Relaxed structures from a DFT study of these cases:
- bulk polar (Pca21) Hf0.5Zr0.5O2; ordered alloy, stress-free
- bulk fcc Ir; stress-free
- a shorted capacitor of polar (Pca21) Hf0.5Zr0.5O2 (111) between Ir(111) electrodes; 6 cation planes thick, ordered alloy, fcc Ir strained to fit the film, abrupt single-domain model

They can include metastable forms, forms that only their symmetry keeps from distorting, and reference structures, such as a clean host or a free molecule. Many lattices were held, and may come from another functional. Learned potentials proposed many of the starting structures, and made any amorphous part.

A periodic stack of film and electrode (12 Hf, 35 Ir, 47 O and 12 Zr atoms), relaxed in r2SCAN+rVV10 with its third lattice vector free:
106
Lattice="-3.4862 6.227 0 -7.2698 0 0 -3.096 -1.294 29.2103" pbc="T T T"
Hf -8.977 3.234 0.16
O -3.451 2.01 0.517
O -9.074 5.329 0.898
O -7.007 3.068 0.989
O -0.66 0.41 1.649
O -4.62 3.736 1.938
O -3.364 -0.011 2.062
O -9.165 3.215 2.295
Hf -3.563 2.023 2.713
O -5.493 1.162 2.782
Zr -7.29 2.099 2.823
Zr -8.68 5.264 2.929
Hf -5.18 5.359 3.023
O -6.953 4.117 3.51
O -1.758 1.207 3.79
O -10.51 5.122 3.864
O -4.096 2.513 4.635
O -8.119 5.824 4.961
O -6.847 2.116 5.065
O -5.369 5.338 5.184
O -8.978 3.285 5.704
Hf -7.032 4.146 5.681
Zr -3.498 4.235 5.761
Zr -1.418 1.159 5.88
Hf -5.174 1.237 5.982
O -6.973 0.012 6.467
O -5.23 3.351 6.715
O -3.23 1.001 6.839
O -7.604 4.661 7.588
O -8.069 1.748 7.915
O -10.316 4.268 8.007
O -5.37 1.213 8.152
O -5.183 5.459 8.609
Hf -7.046 0.057 8.692
Zr -4.885 3.295 8.74
Zr -3.513 0.102 8.762
Hf -8.65 3.375 8.935
O -3.163 2.136 9.332
O -6.681 3.27 9.716
O -8.71 5.405 9.765
O -7.641 0.611 10.652
O -4.265 3.916 10.69
O -2.924 0.213 11.063
O -8.779 3.182 11.205
O -5.152 1.297 11.307
Hf -3.342 2.244 11.48
Zr -6.823 2.337 11.611
Zr -8.307 5.398 11.85
Hf -4.785 5.403 11.923
O -6.56 4.295 12.391
O -10.119 5.322 12.703
O -4.02 2.981 13.192
O -4.186 0.074 13.642
O -6.787 1.964 13.601
O -8.826 -0.344 13.97
O -8.547 3.71 14.314
Hf -4.997 1.592 14.699
Zr -10.493 4.403 14.703
Hf -6.831 4.736 14.748
Zr -8.333 1.532 14.994
O -6.437 0.229 15.282
O -10.324 2.036 15.272
O -5.192 3.613 15.267
Ir -5.91 0.8 17.298
Ir -7.344 5.299 17.295
Ir -8.506 -0.043 17.421
Ir -10.503 1.752 17.371
Ir -7.897 2.651 17.391
Ir -5.288 3.545 17.393
Ir -9.936 4.405 17.446
Ir -4.328 0.566 19.537
Ir -6.952 -0.332 19.62
Ir -8.983 1.456 19.59
Ir -6.353 2.313 19.551
Ir -11.029 3.223 19.574
Ir -8.387 4.136 19.618
Ir -5.806 4.986 19.588
Ir -5.389 -0.598 21.806
Ir -10.052 0.273 21.79
Ir -7.426 1.185 21.799
Ir -4.808 2.06 21.797
Ir -9.461 2.946 21.81
Ir -6.849 3.836 21.811
Ir -11.489 4.726 21.794
Ir -3.863 -0.896 24.024
Ir -8.49 0.004 23.95
Ir -10.545 1.763 24.028
Ir -7.899 2.668 24.03
Ir -5.296 3.543 24.01
Ir -9.957 4.44 24.026
Ir -5.869 0.894 24.054
Ir -9.548 -1.157 26.13
Ir -6.968 -0.299 26.192
Ir -4.317 0.563 26.231
Ir -8.944 1.471 26.16
Ir -11.006 3.257 26.156
Ir -8.423 4.146 26.242
Ir -6.391 2.392 26.262
O -11.002 3.182 28.14
O -4.197 0.35 28.296
O -6.433 2.848 28.391
O -8.772 -0.093 28.784
O -8.61 4.045 28.753
Hf -6.655 4.895 28.952
Zr -7.018 -1.287 29.086
Zr -8.299 1.882 29.118
